We ran DFT-PBEsol on AgCu2Sn4 in R-3m and found that its density of states within about 0.2 eV of the Fermi level is 0.405 states/eV per atom.
We ran PBEsol+SOC on Y3SiN in Pm-3m and found that its density of states within about 0.2 eV of the Fermi level is 0.544 states/eV per atom.
When RuGe2 in P4/mmm (on the lattice of RuSi2) is calculated with WC, the density of states within about 0.2 eV of the Fermi level is 0.306 states/eV per atom.
When YCoGe in P63/mmc is calculated with DFT (r2SCAN) (remark: doubtful: it relaxed to a cell whose proportions differ from the given one's by over 8%), the density of states within about 0.2 eV of the Fermi level is 0.933 states/eV per atom.
We ran DFT-PBEsol on NbWCN in Pm ((001)-plane biaxial strain: -1.5%) and found that its density of states within about 0.2 eV of the Fermi level is 0.288 states/eV per atom.
When LaAuGe in P63/mmc is calculated with DFT-PBEsol, the density of states within about 0.2 eV of the Fermi level is 0.555 states/eV per atom.
We ran DFT-PBEsol on RuCu5Al4 in P3m1 and found that its density of states within about 0.2 eV of the Fermi level is 0.530 states/eV per atom, its spin polarisation near the Fermi level is 0.06 % and its largest spin moment on one atom is 0.455 μB.
When Zr2MoGe2 in P4/mbm (on the lattice of Zr2MoSi2) is calculated with SG4, the density of states within about 0.2 eV of the Fermi level is 0.318 states/eV per atom.
When Ni3Sb2 in Ibam ((001)-plane biaxial strain: +2%) is calculated with AM05, the density of states within about 0.2 eV of the Fermi level is 0.455 states/eV per atom.
When Sc2TiO in P63/mmc (ε_biax = +2% in the (0001) plane, all other strains zero) is calculated with BEEF-vdW, the density of states within about 0.2 eV of the Fermi level is 0.942 states/eV per atom, the energy relative to the unstrained cell is 10.01 meV/atom and the mean in-plane stress, positive in tension is 4.929 GPa.
We ran AM05 on La2Zn5Al3 in P-4m2 (remark: doubtful) and found that its density of states within about 0.2 eV of the Fermi level is 0.390 states/eV per atom.
We ran OFR2 on Co2In in P63/mmc and found that its density of states within about 0.2 eV of the Fermi level is 1.679 states/eV per atom, its spin polarisation near the Fermi level is -71.68 % and its largest spin moment on one atom is 1.704 μB.